Calculated properties

| crystal | system | method | remark | result |
|---|---|---|---|---|
| free-standing (001) slab of polar orthorhombic (Pca21) ZrO2 with 6 cation layers | polar axis ∥ c, H2O coverage of 1 per 27 Å² cell on each face, face signs from as-cut P | r2SCAN+rVV10 | not checked against measurements; the film left that phase as it relaxed, and what it became depends on the search | excess energy per surface area (mean of both faces, relative to the crystal and free H2O at 0 K) 0.659 J/m²; energy relative to the bulk monoclinic (P21/c) phase and free H2O at 0 K 217.8 meV per cation |
| freestanding (100)-oriented nonpolar Pbcn Hf0.5Zr0.5O2 thin film with a thickness of 6 cation layers | clean film at a biaxial strain of -3%, Hf planes alternating with Zr planes, indexed to a 4.9 × 5.7 × 5.2 Å bulk cell | one-shot HSE06 on r2SCAN+rVV10 orbitals and geometries | not checked against measurements; the film left that phase as it relaxed, and what it became depends on the search | excess energy per surface area (mean of both faces, relative to the equally strained crystal) 1.405 J/m²; energy relative to the bulk monoclinic (P21/c) phase without strain 538.3 meV per cation |
| free-standing (001) slab of polar orthorhombic (Pca21) HfO2 with 6 cation layers | polar axis [001], clean surfaces, cell relaxed in plane, unrelaxed areas, surfaces named by the polarization before relaxation | PBEsol on r2SCAN+rVV10 geometries | not checked against measurements; the film left that phase as it relaxed, and what it became depends on the search | excess energy per surface area (mean of both faces, relative to the crystal) 1.298 J/m²; energy relative to the bulk monoclinic (P21/c) phase 413.8 meV per cation; vacuum level at the polarization's positive face minus that at its negative face 0.00 eV |
| unsupported (100) slab of rutile GeO2 (space group P42/mnm) containing 2 cation layers | clean surface | one-shot HSE06 on r2SCAN+rVV10 orbitals and geometries | not checked against measurements; the film left that phase as it relaxed, and what it became depends on the search | excess energy per surface area (mean of both faces, relative to the crystal) 0.504 J/m²; energy relative to the bulk rutile (P42/mnm) phase 398.0 meV per cation |
| brookite TiO2(010) (Pbca, free-standing slab, 2 cation layers) | indices defined for lattice constants 9.2, 5.4, 5.1 Å, nothing adsorbed | one-shot HSE06 on r2SCAN+rVV10 orbitals and geometries | not checked against measurements; the film left that phase as it relaxed, and what it became depends on the search | excess energy per surface area (mean of both faces, relative to the crystal) 0.780 J/m² |